Simulation summary

According to Stillinger-Weber (force field), orthorhombic Zn3TeS2 (No. 36) has an arithmetic mean of the Voigt and Reuss shear moduli of 34.99 GPa, a Young's modulus (Voigt–Reuss–Hill average) of 92.42 GPa, a maximum zone-centre vibrational frequency of the computational cell of 451.6 cm⁻¹, a ΔE_mix vs. P63mc ZnTe and P63mc ZnS of 27.37 meV/atom, a Poisson's ratio from the Hill-averaged bulk and shear moduli of 0.321 and a longitudinal wave velocity of the polycrystalline aggregate of 5.301 km/s.

According to MACE-MPA-0 (machine-learned potential), trigonal ordered Ge1.5Si1.5N4 (No. 143) has an arithmetic mean of the Voigt and Reuss shear moduli of 103.2 GPa, a Young's modulus (Voigt–Reuss–Hill average) of 261.3 GPa, a single-crystal elastic constant C11 of 325.0 GPa, a single-crystal elastic constant C12 of 116.8 GPa, a single-crystal elastic constant C13 of 110.6 GPa and a single-crystal elastic constant C33 of 348.8 GPa.

According to HSE06, a tetragonal Zr8Au(100) slab (No. 139) (4.8 Å thick) (remark: doubtful: it includes the strain energy of another functional's geometry) has a surface energy of 1.85 J/m².

According to r²SCAN+rVV10, Mg substituting for Sn in chalcopyrite CdSnAs2 (I-42d) (1 in 8) (remark: doubtful: it includes the strain energy of another functional's geometry) has a ΔE_sub of 0.48 eV.